Simulation summary

orthorhombic HfAg3H7 (Fmm2, no. 42)
functional: r2SCAN
me*: 0.43 m_0

triclinic NbMn2NiO6 (P1, no. 1)
functional: PBEsol
heat of formation: -1.74 eV/atom

rhombohedral SnGe3Se2Te2 (R3m, no. 160), -1.5% [1-100] uniaxial strain
functional: r2SCAN+rVV10
a: 4.080 angstrom
cell length c: 43.00 angstrom
theoretical density: 5.968 g cm⁻³
mean nearest-neighbor separation: 2.753 angstrom
smallest first-neighbour distance of germanium: 2.656 angstrom
maximum first-shell bond length around germanium: 3.206 angstrom

tetragonal Zn5Cu4 (I4/mmm, no. 139)
functional: SOGGA
remark: doubtful: it includes the strain energy of another functional's geometry
heat of formation: -0.08 eV/atom